Ru(CH2CHCHCH2)(CO)3 on NH/Ru(0001) at a precoverage of 7.5 NH/nm², A = 1.59 nm² / rev-vdW-DF2 (remark: a ligand is bound by another atom than usual; the layer has a lower arrangement that the search missed) / shortest ruthenium-ruthenium bond from adsorbate to surface: 2.60 Å / shortest C–Ru bond length between adsorbate and surface: 1.99 Å / maximum Ru-C bond length within the adsorbate: 2.35 Å / largest C-C bond length inside the adsorbate: 1.45 Å / maximum C-O bond length within the adsorbate: 1.25 Å / length of the Ru–O bond in the adsorbed state: 2.30 Å